First-principles data

Compound; System; Functional; Remark; Result
α-cristobalite SiO2(101) with a single-silanol density of 4.9 nm⁻²; "reaction Ta-O-H* + SiH(NMe2)3 → Ta-O-SiH(NMe2)2* + HNMe2 (next cycle's ligand exchange; following O-H* + TaCl5 → O-TaCl4* + HCl and then O-TaCl4* + H2O → O-TaCl3(OH)* + HCl and then O-TaCl3(OH)* + H2O → O-TaCl2(OH)2* + HCl and then O-TaCl2(OH)2* + H2O → O-TaCl(OH)3* + HCl and then O-TaCl(OH)3* + H2O → O-Ta(OH)4* + HCl; the grafted Ta is bonded to one O and one OH of the surface), 1.63 nm² cell"; HSE06-D3(BJ)//r²SCAN+rVV10 with a ωB97M-V cluster correction; "r2SCAN+rVV10 missed its lab check on barriers; a barrierless path may exist; a higher saddle may lie on the way; the saddle covers only a later part of the step"; "E_act (adsorbed reactants → TS) 0.36 eV; TS energy relative to isolated reactants -0.94 eV; overall activation energy (maximum energy increase from any state to any later state, including desorption) 0.43 eV"
Ge(100)-(2×1), with one H on each dimer atom; etch step (*Ge)2(*GeH)Ge• + NF3(g) → (*Ge)2(*GeH)GeF + NF2(g) (the dangling bond taking F from NF3), 1.28 nm² cell; rev-vdW-DF2//r²SCAN+rVV10; "r2SCAN+rVV10 missed its lab check on barriers; semilocal DFT tends to lower or remove radicals' barriers"; "E_act (adsorbed reactants → TS) 0.06 eV; TS energy relative to isolated reactants -0.08 eV; reverse barrier from the adsorbed products 2.09 eV; overall activation energy (maximum energy rise from any state to any later state, desorption included) 0.13 eV"